{"compound": "baddeleyite (O2Zr)", "system": "complex of N at the O position and Ge at the Zr position (N_{O}–Ge_{Zr}), charge -1, on the O site with 4 Zr at 2.15 to 2.27 Å", "method": "DFT (r2SCAN)", "net Bader charge of one oxygen atom located 2.9 Å from the centre of the defect [e]": -1.33, "net Bader charge of one zirconium atom located 3.1 Å from the centre of the defect [e]": 2.64, "net Bader charge of one oxygen atom located 3.1 Å from the centre of the defect [e]": -1.30, "net Bader charge of one oxygen atom located 3.3 Å from the centre of the defect [e]": -1.31, "q_Bader(O) for one atom 3.5 Å from the defect center (lower of 2 distinct values at this distance) [e]": -1.37, "Bader charge on a single O atom at 3.5 Å from the defect centre, the higher of 2 distinct values there [e]": -1.31}
{"compound": "fluorine substituting for oxygen in amorphous indium gallium oxide with In:Ga = 1:1", "system": "charge +1, as a fluoride ion, with F bonded to In at 2.13 Å, In at 2.18 Å, In at 2.31 Å", "method": "DFT (r2SCAN)", "remark": "a learned potential made the glass", "highest harmonic wavenumber of the defect with the host atoms frozen [cm^-1]": 408, "net charge on that F (Bader partitioning) [e]": -0.79}
{"compound": "bare (111)-oriented rhodium surface", "system": "ordered monolayer of the thiol C8H18S (R-SH → RS* + ½ H2, R = octyl), 5.36 molecules per nm², 1 per cell", "method": "BEEF-vdW on rev-vdW-DF2 geometries", "remark": "not checked against measurements", "monolayer formation energy per molecule from the uncoated substrate and the vapor (negative values favorable) [eV]": -1.98, "bare-substrate work function [eV]": 5.36}
{"compound": "gaseous NHiPr⁻", "system": "singlet, anion of: isopropylaminyl radical", "method": "ωB97X-D3(BJ)", "r_min(C–H bond) [angstrom]": 1.094, "greatest internuclear distance among the carbon–hydrogen bonds [angstrom]": 1.129, "C-C bond length (min.) [angstrom]": 1.534, "greatest internuclear distance between two C atoms bonded to each other [angstrom]": 1.549, "bond length r(C-N) [angstrom]": 1.426, "bond length r(N-H) [angstrom]": 1.023}